We ran LDA on orthorhombic F3 P3 Pb2 Ti2 in Pmmm (ε_biax = -4.5% in the (001) plane) and found that its volume is 16.0 Å³/atom. We ran PBE on CdZn7S8 in P3m1 (+3.6% shear strain between [0001] and [1-100]) (remark: without LO-TO splitting) and found that its highest zone-center phonon is 330 cm-1. When trigonal C1 N1 Ta1 Zr1 in P3m1 is calculated with PBE, the volume is 11.7 Å³/atom. When La₂Ti₂O₇ pyrochlore (ε_biax = +1% in the (001) plane) is calculated with r2SCAN, the calculated band gap is 3.17 eV. Experiment gives unstrained La2Ti2O7 (monoclinic perovskite, P21) a band gap of 3.8 eV. When Zn3S2Se in P3m1 (+1.2% biaxial strain in the (0001) plane) is calculated with PBEsol, the strain normal to the (0001) plane is -0.772 %. When hexagonal Ge1 Si1 in P6̄m2 (ε_biax = -1.5% in the (101̄0) plane) is calculated with HSE06, the calculated smallest direct gap is 0.856 eV. We ran MACE-MPA-0 (machine-learned potential) on NaCl-type ZnS and found that its energy relative to the P63mc structure is 308.8 meV/atom. When rhombohedral Bi1 O3 Sc1 in R3c (ε_biax = -1.5% in the (0001) plane) is calculated with PBEsol (remark: doubtful), the hole mass (harmonic mean over directions) is 1.720 m_e. We ran r2SCAN on Mg2Cd2SeTe3 in C2 and found that its volume is 32.6 Å³/atom. When monoclinic Ge4 Se1 Sn1 Te4 in Cm is calculated with r2SCAN, the volume is 28.1 Å³/atom. When tetragonal Br1 Cl1 K2 in P4/mmm (P = 4.5 GPa) is calculated with PBE+D3, the hole mass (harmonic mean over directions) is 1.157 m_e. When trigonal Ge1 Se3 Zn2 in P3m1 is calculated with rev-vdW-DF2, the calculated smallest direct gap is 1.212 eV.